First-principles data

[HSE06 on r²SCAN geometries] amorphous InGaZnO_x (In/Ga/Zn molar ratio 2/3/1), In atom (bonded to 5 O and 1 H; to 6 O without the defect; 2.08 Å from the defect) at an O vacancy with one H 3.4 Å away (charge -1; as H on metal; the missing O was bonded to 2 In, 1 Ga and 1 Zn; the metals nearest to the vacant site are In at 1.5 Å, In at 1.8 Å, In at 2.6 Å, In at 2.8 Å and Ga at 3.4 Å) (remark: such values missed their lab check, which had only other elements; a learned potential made the glass; metals trap two of the electrons, and in HSE06 such forms are almost never as stable as charge +1): ¹¹⁵In NMR quadrupolar coupling parameter C_Q = 224 MHz